AsAt3 (R-3)
functional: rVV10
remark: without LO-TO splitting
highest zone-center phonon frequency: 162 cm⁻¹

PbCd4Se5 (Imm2)
functional: r2SCAN meta-GGA
calculated band gap: 1.58 eV